DFT results

| formula | symmetry | system | method | electron affinity calculated with the slab's functional [eV] | ionisation potential (IP) with the slab's exchange-correlation functional [eV] |
|---|---|---|---|---|---|
| ZnGaPS | R3m | (11-20) surface | r2SCAN+rVV10 | 3.53 | 5.77 |